First-principles data

Na2CdSe2 (P21/c)
functional: r2SCAN+rVV10
magnetization M: 0.00 Bohr magnetons per atom

FeLi3Se2I2 (P-4m2)
functional: HSE06
maximum on-site magnetic moment: 3.81 μ_B
spontaneous magnetization: 0.00 T
energy gain of the FM state over the most stable alternative spin configuration: -272 meV per magnetic atom